Computed values

| Crystal | Space group | Case | Method | Formation energy [eV] |
|---|---|---|---|---|
| Zn2SiO4-III | - | neutral missing oxygen atom, O-rich | r²SCAN | 5.17 |
| MgHgTe2 | I-42d, No. 122 | neutral missing magnesium atom, Mg-rich | r²SCAN+rVV10 | 3.42 |
| Li2ZnGeO4 | Pc, No. 7 | neutral missing oxygen atom, O-rich | r²SCAN | 4.15 |
| Pt7Ga | Fm-3m, No. 225 | neutral missing gallium atom, Ga-rich | r²SCAN | 2.11 |
| PbIn2S4 | Pnma, No. 62 | neutral missing sulfur atom, S-rich | r²SCAN+rVV10 | 2.22 |
| Ruddlesden-Popper Ba2SnO4 | I4/mmm | neutral O vacancy, O-rich | HSE | 4.58 |
| Ca4Ga2N | I41/amd, No. 141 | neutral missing nitrogen atom, N-rich | r²SCAN | 3.25 |
| Li2CaSiO4 | I-42m, No. 121 | neutral missing oxygen atom, O-rich | r²SCAN | 6.50 |
| Nb6InBi | Pm-3, No. 200 | neutral missing niobium atom, Nb-rich | r²SCAN+rVV10 | 1.98 |
| Li4OCl2 | I4/mmm | neutral Li vacancy, Li-rich | r²SCAN | 3.98 |
| Hf4N5 | I4/m, No. 87 | neutral missing nitrogen atom, N-rich | r²SCAN | 3.74 |
| Sr14Sn3As12 | R3, No. 146 | neutral missing strontium atom, Sr-rich | r²SCAN | 3.00 |
| KCu4S4 | P-3m1, No. 164 | neutral missing copper atom, Cu-rich | r²SCAN | 0.67 |
| Zr6ON5 | P63/mcm, No. 193 | neutral missing nitrogen atom, N-rich | r²SCAN | 3.80 |
| InAsS4 | I-4 | neutral In vacancy, In-rich | r²SCAN+rVV10 | 3.01 |
| AgAlO2 | Pna21, No. 33 | neutral missing oxygen atom, O-rich | r²SCAN+rVV10 | 4.61 |
| Hf2PbC | P63/mmc, No. 194 | neutral missing carbon atom, C-rich | r²SCAN | 3.36 |
| In2HfS3 | P21/m | neutral In vacancy, In-rich | r²SCAN+rVV10 | 0.56 |
| CaRhZn2 | Cmcm | neutral Zn vacancy, Zn-rich | r²SCAN | 1.40 |
| LiLa2RuO6 | P21/c | neutral O vacancy, O-rich | GGA-PBEsol | 3.76 |
| Cd3SeS2 | Fdd2, No. 43 | neutral missing cadmium atom, Cd-rich | r²SCAN+rVV10 | 3.90 |
| Nb2GaC MAX phase | P63/mmc, No. 194 | neutral missing gallium atom, Ga-rich | r²SCAN | 2.52 |
| Ti2Nb2SiC3 | P63/mmc | neutral Si vacancy, Si-rich | r²SCAN | 1.09 |
| IrS2 | P-3m1, No. 164 | neutral missing iridium atom, Ir-rich | r²SCAN | 2.59 |
| Li2GeO3 | Cmc21, No. 36 | neutral missing oxygen atom, O-rich | HSE | 3.71 |
| MgZr3N | Cmcm, No. 63 | neutral missing nitrogen atom, N-rich | r²SCAN | 4.82 |
| Ag2HgSnTe2S2 | C2, No. 5 | neutral missing silver atom, Ag-rich | r²SCAN+rVV10 | 0.46 |
| DyFeO3 | Pnma, No. 62 | neutral missing oxygen atom, O-rich | r²SCANh | 5.19 |
| MgCdZn2Te4 | I-4, No. 82 | neutral missing zinc atom, Zn-rich | r²SCAN | 3.00 |
| KLaCr2O8 | P21/c | neutral O vacancy, O-rich | r²SCAN+U | 2.43 |
| spinel MgIn2S4 | - | neutral missing indium atom, In-rich | r²SCAN+rVV10 | 5.53 |
| CuMg2V2O8 | P21/c, No. 14 | neutral missing oxygen atom, O-rich | r²SCAN+U | 3.47 |